Computed values

trigonal platinum diantimonide (11-20) surface (space group P-3m1, #164), 9.8 Å film
functional: GGA-PBEsol
surface energy: 0.9 J/m²

Al2Cu (space group Immm), (001) surface, 4.1 Å film
functional: GGA-PBE
remark: doubtful: it includes the strain energy of another functional's geometry
surface energy: 1.0 J/m²

orthorhombic HfSnS$_4$ (1 1 0) surface (space group Imma, #74), 7.7 Å film
functional: GGA-PBEsol
surface energy: 0.5 J/m²

hexagonal close-packed zirconium (11-20) surface, 4.8 Å film
functional: EAM (force field)
surface energy: 1.7 J/m²
measured: Zr (α (hcp), P63/mmc): mean surface energy = 1.9 J/m²

tetragonal Fe$_2$CoNi (1 0 0) surface (space group I4/mmm, #139), 5.5 Å film
functional: GGA-PBE
surface energy: 2.4 J/m²

Ni2AuIn2 (space group P3m1), (11-20) surface, 8.6 Å film
functional: GGA-PBEsol
surface energy: 1.2 J/m²

RbAuI3 (space group C2/m), (100) surface, 17.6 Å film
functional: MACE-MPA-0 (machine-learned potential)
surface energy: 0.1 J/m²

hexagonal Co$_3$Si (0001) surface (space group P6$_3$/mmc, #194), 7.8 Å film
functional: optB88-vdW
remark: doubtful: it includes the strain energy of another functional's geometry
surface energy: 2.3 J/m²

α-PbO2-type tin(IV) oxide (0 0 1) surface (space group Pbcn, #60), 13.1 Å film
functional: GGA-PBEsol
surface energy: 1.6 J/m²

tetragonal WSi2 (space group I4/mmm), (001) surface, 3.9 Å film
functional: PW91
remark: doubtful: it includes the strain energy of another functional's geometry
surface energy: 2.3 J/m²

tetragonal Ru$_2$PtNi (1 1 0) surface (space group P4mm, #99), 5.7 Å film
functional: r²SCAN
remark: doubtful: it includes the strain energy of another functional's geometry
surface energy: 2.7 J/m²

tetragonal WNbSi$_4$ (0 0 1) surface (space group I4$_1$/amd, #141), 8.0 Å film
functional: GGA-PBE
remark: doubtful: it includes the strain energy of another functional's geometry
surface energy: 2.2 J/m²

TaGe2 (space group P6222), (0001) surface, 13.5 Å film
functional: rev-vdW-DF2
remark: doubtful: it includes the strain energy of another functional's geometry
surface energy: 1.9 J/m²

orthorhombic Ta$_2$VC$_3$ (0 0 1) surface (space group Immm, #71), 18.3 Å film
functional: GGA-PBE
remark: doubtful: it includes the strain energy of another functional's geometry
surface energy: 3.4 J/m²

rhombohedral CoAl$_3$ (11-20) surface (space group R-3m, #166), 5.6 Å film
functional: GGA-PBEsol
surface energy: 1.6 J/m²

trigonal tellurium (10-11) surface (space group P3$_2$21, #154), 5.3 Å film
functional: GGA-PBE
remark: doubtful: it includes the strain energy of another functional's geometry
surface energy: 0.3 J/m²